BaPdTe in P-6m2, hexagonal; r2SCAN meta-GGA; complexity factor with 10²⁰ electrons per cm³ at 600 K 3.1; complexity factor with 10²⁰ holes per cm³ at 600 K 2.1
LiH (lithium hydride) in P63/mmc, hexagonal, temperature: 600, doping: 20; r2SCAN meta-GGA; complexity factor with 10²⁰ electrons per cm³ at 600 K 3.4; ratio of the best axis's peak power factor with electrons at 600 K to the worst axis's at that doping 1.7; complexity factor with 10²⁰ holes per cm³ at 600 K 5.4; ratio of the best axis's peak power factor with holes at 600 K to the worst axis's at that doping 2.0